The band of the O-H stretch of hydrogen-bonded OH bonded to Hf and Si (one mode per cell) at the reacting site before the step O-HfBr3* + NH3 → O-HfBr2(NH2)* + HBr (earlier: HfBr4 binds at O-H and loses Br as HBr) on α-cristobalite SiO2(101) with 4.9 single silanols per nm² (1.6 nm² cell) was studied in r2SCAN+rVV10 (remark: such values missed their lab check in r2SCAN+rVV10; rough for a hydrogen-bonded group), where its band position with Morse anharmonic correction equals 3296 cm⁻¹.